SevenNet-0 (machine-learned potential) run on Ag2HgGeS4 in I-42m, P substituting for S, 1 in 16 finished: substitution energy = 0.9 eV
LDA run on willemite-type Zn2GeO4, Bi atom occupying a Ge lattice site, on 1 of 6 sublattice sites (remark: doubtful: it includes the strain energy of another functional's geometry) finished: substitution energy = 3.8 eV
HSE06 run on KNaCuAs in P21/m, Ag atom occupying a Cu lattice site, on 1 of 8 sublattice sites (remark: doubtful: it includes the strain energy of another functional's geometry) finished: substitution energy = 0.1 eV
PBEsol run on Hf2Ge in I4/mcm, Mg atom occupying a Ge lattice site, on 1 of 8 sublattice sites finished: substitution energy = 3.3 eV
r²SCAN+D3(BJ) run on NbMo3Se6Te2 in P1, Sb substituting for Se (site 1 of 6), 1 in 12 finished: substitution energy = 1.8 eV
r²SCAN run on ordered Cs1.5Rb0.5CuAs in Pm, Ba atom occupying a Rb lattice site, on 1 of 4 sublattice sites finished: substitution energy = 0.1 eV
PBEsol run on CsZnAs in C2/m, Sn substituting for As, 1 in 12 finished: substitution energy = 1.3 eV
r²SCAN run on MgZn5SeTe5 in P3m1, Sb atom occupying a Mg lattice site, on 1 of 4 sublattice sites finished: substitution energy = 4.3 eV
PET-OMat-S+D3(BJ) (machine-learned potential) run on Cu2CdSnTe4 in I-42m, Ta atom occupying a Cd lattice site, on 1 of 4 sublattice sites finished: substitution energy = 1.9 eV
optPBE-vdW run on Sc4CuC2Sb in P-6m2, Ga atom occupying a Sb lattice site, on 1 of 4 sublattice sites (remark: doubtful: it includes the strain energy of another functional's geometry) finished: substitution energy = 0.4 eV
MACE-MPA-0 (machine-learned potential) run on Pt2NiCu9 in P-3m1, Fe substituting for Pt, 1 in 6 finished: substitution energy = 1.2 eV
PBEsol run on Y5Rh2Au in Fmmm, In atom occupying an Au lattice site, on 1 of 4 sublattice sites finished: substitution energy = 0.6 eV
r²SCAN run on RuIr3 in C2/m, In atom occupying an Ir lattice site (site 3 of 3), on 1 of 24 sublattice sites finished: substitution energy = 0.5 eV
MACE-MPA-0 (machine-learned potential) run on Zr5Te4 in I4/m, Fe atom occupying a Zr lattice site (12-fold site), on 1 of 15 sublattice sites finished: substitution energy = 1.8 eV
PET-MAD-S 1.6 (machine-learned potential) run on MgAu8Al2 in P-1, Ga atom occupying an Al lattice site, on 1 of 6 sublattice sites finished: substitution energy = 0.6 eV
r²SCAN+rVV10 run on La2Ir2Ni in C2/m, Ag atom occupying an Ir lattice site, on 1 of 12 sublattice sites (remark: doubtful: it includes the strain energy of another functional's geometry) finished: substitution energy = 1.2 eV